Simulation summary

the reaction ZrI4* + AlH3* → AlH3I* + ZrI3* on Al-terminated D023-ZrAl3(110) | RPBE//rev-vdW-DF2 | activation barrier from the separately adsorbed reactants 0.81 eV
reaction NH$_{3}$* + Cl* → NH$_{2}$* + HCl* on Ir(111) precovered with 7.8 Cl per nm², 1.03 nm² surface supercell | optB88-vdW//rev-vdW-DF2 (remark: the same calculation in rev-vdW-DF2 missed its lab check on clean surfaces' barriers; the layer rearranges into a higher form than its reference, and a lower one may exist; the barrier may be too high, as the path starts above the reactants' lowest state; the search may have missed a lower arrangement of the layer) | activation barrier from the separately adsorbed reactants 1.76 eV | reverse activation barrier from the separately adsorbed products 0.29 eV
c-[C(CH(CH$_{3}$)$_{2}$)CHCHC(CH$_{3}$)(O)CHCH]* + O* → c-[C(C(CH$_{3}$)$_{2}$)CHCHC(CH$_{3}$)(O)CHCH]* + OH* on Ru(10$\bar{1}$1) | r2SCAN+rVV10//rev-vdW-DF2 (remark: the same calculation in rev-vdW-DF2 missed its lab check; a lower path, on which other bonds change too, may exist; only an estimate, as no saddle converged) | activation barrier from the separately adsorbed reactants 1.49 eV